formula; space group; functional; crystallographic density Dx [g/cm3]; mean nearest-neighbour (NN) spacing [Å]; unit cell dimension a [Å]; unit-cell edge length b [Å]; c [Å]; β (conventional cell) [degrees]
As₃PSn₂Zn₂; C2; DFT (r2SCAN); 5.269; 2.450; 13.02; 5.816; 5.802; 116.4